{"formula": "Ti₃Co₂PtGe₃", "sg": "R32", "xc": "SCAN+rVV10", "remark": "doubtful: it includes the strain energy of another functional's geometry", "E_mix (ref. TiPtGe and TiCoGe, both P-6m2) [meV/atom]": -20.32}